At the r2SCAN meta-GGA level, Li3Ti3V5Co8Si8 in Pmm2 shows a rigidity modulus of 119 GPa and a Young's modulus E of 295 GPa. At the r2SCAN+U level, O6Sr2TaV in I4/m, no. 87 shows a net magnetic moment μ of 0.00 μB per atom. At the r2SCAN meta-GGA level, AgMg3 in P63/mmc, no. 194 shows a rigidity modulus of 27 GPa and a Young's modulus E of 69 GPa. At the r2SCAN meta-GGA level, GaTa4Te8 in R3m, no. 160 shows a ρ of 8.55 g/cm³, a signed distance to the hull of all other phases (positive above) of 14 meV atom⁻¹ and a cohesive energy of the solid of 4.46 eV per atom. Measurements on FO2Ta (Pm-3m) find a bulk modulus of 36 GPa. At the r2SCAN meta-GGA level, FO2Ta in P4/mbm, no. 127 shows a B0 of 126 GPa. According to r2SCAN+U, O25Ti4W6 in Cmcm, no. 63 has a B0 of 89 GPa. According to r2SCAN+rVV10, the (0001) surface of 2H-LiNbSe2 in P63/mmc has a surface energy per unit area of 0.71 J/m^2. At the the study of doping limits (r2SCAN+rVV10, against HSE06's band edges) level, Tl4Sr3O5 in P21/m shows a lowest Fermi level attainable by p-type doping, referenced to the VBM of 0.57 eV, an upper limit of the Fermi level under n-type doping, measured down from the CBM of 0.68 eV and a doping limit (lesser of n-type and p-type) of 0.57 eV.